Ru4CuAl5 (P4/mmm), -3% uniaxial strain along [100] by PET-OMAD-S (machine-learned potential) => volume per atom 13.0 Å^3/atom
PS2 (C2/m) by MACE-MPA-0+D3(BJ) (machine-learned potential) => volume per atom 20.8 Å^3/atom
Ti3MoAl2 (Cmmm), +3% biaxial strain in the (100) plane by r²SCAN => volume per atom 16.6 Å^3/atom
stannite Cu2MnSnS4 (I-42m) by PBEsol => volume per atom 19.6 Å^3/atom
CoAsO4 (Pnc2) by rev-vdW-DF2 => volume per atom 9.0 Å^3/atom
Kr (Fm-3m) by r²SCAN+D3(BJ) => volume per atom 44.7 Å^3/atom
ordered In2.5Ga0.5AlNP3 (Cm), +2% uniaxial strain along [001] by r²SCAN => volume per atom 21.2 Å^3/atom
Ti3Pt4Bi4 (I-42m) by HSE06 => volume per atom 22.5 Å^3/atom
IrPb2 (Fm-3m) by sX-LDA => volume per atom 23.4 Å^3/atom
Sc4Ni6SnGe3 (Pm), at 4.5 GPa by MACE-MPA-0 (machine-learned potential) => volume per atom 15.0 Å^3/atom
Lu6TeSSe (Cm) by r²SCAN => volume per atom 24.9 Å^3/atom
BeGePSb (Cc) by r²SCAN => volume per atom 21.1 Å^3/atom
CoAu2In2 (P-3m1) by PBEsol => volume per atom 19.1 Å^3/atom
Pd2Ge (P63/mmc) by PBEsol => volume per atom 14.6 Å^3/atom
WNiCu (Cmmm) by PBEsol => volume per atom 12.5 Å^3/atom
Ta2N (P-31m), -2.4% uniaxial strain along [1-100] by HSE12 => volume per atom 13.0 Å^3/atom